Simulation summary

| compound | symmetry | system | theory | remark | result |
|---|---|---|---|---|---|
| InMnP | P4/nmm | using the MgMnP cell parameters | SOGGA | - | D(E) averaged from about 0.2 eV below to about 0.2 eV above EF 0.920 states/eV per atom; spin polarisation in the vicinity of the Fermi level -50.04 %; max. atomic spin moment ms 0.566 Bohr magnetons |
| Hf3Ga5 | Pmmm | - | BLYP | - | D(E) averaged from about 0.2 eV below to about 0.2 eV above EF 0.520 states/eV per atom |
| hcp cadmium | - | - | BLYP | doubtful | D(E) averaged from about 0.2 eV below to about 0.2 eV above EF 0.363 states/eV per atom; average Fermi velocity 11.12 10⁵ m/s |
| MgYIr2Ga2 | P-3m1 | +1% biaxial strain in the (0001) plane | HSE | - | D(E) averaged from about 0.2 eV below to about 0.2 eV above EF 0.170 states/eV per atom; strain energy per atom 3.431 meV/atom; direction-averaged in-plane stress σip (positive for tension) 3.079 GPa |
| NiAs-type RhBi | P6₃/mmc | - | WC | - | D(E) averaged from about 0.2 eV below to about 0.2 eV above EF 0.654 states/eV per atom; average Fermi velocity 6.062 10⁵ m/s |
| Heusler ScCu2In | Fm-3m | +2% biaxial strain in the (001) plane, other dimensions held | GGA-PBEsol | - | D(E) averaged from about 0.2 eV below to about 0.2 eV above EF 0.383 states/eV per atom; average Fermi velocity 5.872 10⁵ m/s; strain energy per atom 9.108 meV/atom; direction-averaged in-plane stress σip (positive for tension) 4.358 GPa |
| La₂Cu₂I | P6̄m2 | using the La₂Ni₂I cell parameters | r²SCAN | - | D(E) averaged from about 0.2 eV below to about 0.2 eV above EF 0.645 states/eV per atom; direction-averaged Drude plasma frequency 2.590 eV; unscreened plasma energy in the basal plane 3.054 eV; bulk resistivity × MFP, directional mean 24.17 10⁻¹⁶ Ω m²; ρλ figure of merit for basal-plane transport 17.93 10⁻¹⁶ Ω m² |
| Ca₂Mg₃La | P4/mmm | - | GGA-PBEsol | - | D(E) averaged from about 0.2 eV below to about 0.2 eV above EF 1.014 states/eV per atom; direction-averaged Drude plasma frequency 3.007 eV; unscreened plasma energy in the basal plane 3.258 eV; free-carrier plasma energy in the c direction 2.429 eV; bulk resistivity × MFP, directional mean 18.33 10⁻¹⁶ Ω m²; ρλ figure of merit for basal-plane transport 15.74 10⁻¹⁶ Ω m² |